DFT results

* hydroxylated monoclinic HfO2(001), with 7.6 bridging OH per nm², then modified (added HCl: 0.9 per nm²), recoil ejection of Cl from the surface, kick along the outward normal to the Cl atom, which has 1 Cl-Hf bond to the surface and is outermost, 1.06 nm² cell at 0 K, one trajectory after a recoil of 6.365 eV: r²SCAN molecular dynamics magnetization integrated over the atomic spheres of the Cl at 8.8 fs 0.00 Bohr magnetons, magnetization integrated over the atomic spheres of the Cl at 17.8 fs 0.00 Bohr magnetons, magnetization integrated over the atomic spheres of the Cl at 28.3 fs 0.00 Bohr magnetons, magnetization integrated over the atomic spheres of the Cl at 38.8 fs 0.00 Bohr magnetons, magnetization integrated over the atomic spheres of the Cl at 50.8 fs 0.00 Bohr magnetons